| formula | system | functional | remark | result |
|---|---|---|---|---|
| Re-doped 2H-MoS2 (P63/mmc, 12.5% of Mo sites substituted, 2.3×10²¹ cm⁻³) | non-SOC calculation, bulk layered phase, ordered array of charge-neutral dopants, undoped lattice constants from r2SCAN+rVV10 | r2SCAN on r2SCAN+rVV10 geometries | not checked against measurements; the sampled k-points may miss some valleys | Fermi level position above the CBM (pristine host, same electron density, compensating jellium) 0.198 eV |
| Bi-doped Si (Fd-3m, 3.12 at.% substitutional Bi, 1.5×10²¹ cm⁻³) | without spin-orbit coupling, periodic arrangement of neutral dopant atoms, undoped bulk r2SCAN cell dimensions | r2SCAN | not checked against measurements | Fermi level position above the CBM (pristine host, same electron density, compensating jellium) 0.350 eV |
| As-doped 3C-SiC (F-43m) with 6.25% of the C sites substituted (3.0×10²¹ cm⁻³) | without spin-orbit coupling, periodic arrangement of neutral dopant atoms, undoped bulk r2SCAN cell dimensions | TASK on r2SCAN geometries | not checked against measurements | Fermi level position above the CBM (pristine host, same electron density, compensating jellium) 1.040 eV |
| SiGe (F-43m) with Bi on 3.7% of the Ge sites (8.7×10²⁰ cm⁻³) | ordered alloy, periodic array of neutral dopants, at the undoped r2SCAN lattice, no spin-orbit coupling | TASK on r2SCAN geometries | not checked against measurements | rigid-band E_F − E_CBM of the pure host at equal electron concentration 0.265 eV; DOS at the Fermi level in the rigid-band approximation (undoped host, same electron density) 5e+21 per eV per cm³ |
| β-Ga2O3 (C2/m) with Ta on 2.5% of the Ga sites (9.5×10²⁰ cm⁻³) | periodic array of neutral dopants, site beside 6 O, at the undoped r2SCAN lattice, no spin-orbit coupling | TASK on r2SCAN geometries | not checked against measurements | Fermi level position above the CBM (pristine host, same electron density, compensating jellium) 0.976 eV |
| SiGe (space group F-43m) doped with 2.2×10²⁰ cm⁻³ Bi occupying 0.926% of the Si sublattice | ordered alloy, periodic dopants in charge state q = 0, undoped lattice parameters from r2SCAN, w/o SOC | LAK on r2SCAN geometries | not checked against measurements | rigid-band E_F − E_CBM of the pure host at equal electron concentration 0.103 eV; DOS at the Fermi level in the rigid-band approximation (undoped host, same electron density) 3.3e+21 per eV per cm³ |
| InP (F-43m) with S on 3.12% of the P sites (6.1×10²⁰ cm⁻³) | periodic array of neutral dopants, at the undoped r2SCAN+rVV10 lattice, no spin-orbit coupling | r2SCAN | not checked against measurements; the Fermi level is uncertain; the sampled k-points may miss some valleys | electron Fermi energy referenced to the conduction band edge 0.963 eV |
| 1.5×10²¹ cm⁻³ As-doped Si3Ge (P-4m2 host, Si-site dopant fraction 4.17%) | ordered alloy, periodic array of neutral dopants, site beside 2 Si and 2 Ge, at the undoped r2SCAN lattice, site symmetry mm2, no spin-orbit coupling | HSE06 on r2SCAN geometries | not checked against measurements; another form is close in energy, and other methods may prefer it | rigid-band E_F − E_CBM of the pure host at equal electron concentration 0.540 eV; DOS at the Fermi level in the rigid-band approximation (undoped host, same electron density) 6.8e+21 per eV per cm³ |